DFT results

| compound | system | functional | result |
|---|---|---|---|
| Be/Ge co-doped zinc-blende GaN (8.33% Be and 8.33% Ge, as fractions of cation sites) | stress-free, Ga40Be4Ge4N48 SQS supercell, one configuration | r2SCAN+rVV10 | Ga effective coordination number 4.0; average bond length l_av of Ga 1.940 Å; Ge effective coordination number 4.0; average bond length l_av of Ge 1.874 Å; Be effective coordination number 3.9; average bond length l_av of Be 1.807 Å |
| wurtzite-type GaN with calcium substituted on 8.33% and titanium on 8.33% of the cation sites | (0001) layer biaxially strained by 0%, one Ga40Ca4Ti4N48 quasirandom cell, no configurational averaging | r2SCAN+rVV10 | Ga effective coordination number 3.9; average bond length l_av of Ga 1.949 Å; Ca effective coordination number 4.0; average bond length l_av of Ca 2.254 Å; Ti effective coordination number 3.9; average bond length l_av of Ti 1.941 Å |
| zincblende GaN with 2.08% of the anion sites occupied by As | fully relaxed Ga48N47As supercell | r2SCAN+rVV10 | Ga effective coordination number 4.0; average bond length l_av of Ga 1.951 Å; N effective coordination number 4.0; average bond length l_av of N 1.949 Å; As effective coordination number 4.0; average bond length l_av of As 2.256 Å |
| layered hexagonal (held flat) GaN with Nd on 25% of the cation sites | stress-free, one quasi-random Ga36Nd12N48 cell | r2SCAN+rVV10 | Ga effective coordination number 3.4; average bond length l_av of Ga 1.956 Å; Nd effective coordination number 4.4; average bond length l_av of Nd 2.336 Å; N effective coordination number 3.0; average bond length l_av of N 1.985 Å |
| rock salt GaN with Ca on 4.17% of the cation sites and Ge on 4.17% of the cation sites | stress-free, one quasi-random Ga44Ca2Ge2N48 cell | r2SCAN+rVV10 | Ga effective coordination number 5.9; average bond length l_av of Ga 2.109 Å; Ge effective coordination number 6.0; average bond length l_av of Ge 2.043 Å; Ca effective coordination number 6.0; average bond length l_av of Ca 2.291 Å |